First-principles data

Task: estimate the PET-OMAD-S (machine-learned potential) result for ZrMoN2 in P-3m1.
Answer: lowest ω_opt(Γ) (< 0 if imaginary) 146.0 cm^-1

Q: What does LDA give for orthorhombic MgSiN2 (biaxially strained by +1% in the (010) plane)?
A: The conduction-band effective mass is 0.37 m₀.

Task: estimate the PET-MAD-S 1.6 (machine-learned potential) result for ordered Ga0.5Al0.5P in P3m1, #156.
Answer: GH 48.98 GPa, modulus of elasticity (Hill average) 122.2 GPa, elastic tensor component C11 151.7 GPa, elastic tensor component C12 52.71 GPa, elastic tensor component C13 34.89 GPa and elastic tensor component C33 178.7 GPa

Task: estimate the PBEsol result for an ultrathin sheet of WMoS2Se2.
Answer: ionisation energy 5.5 eV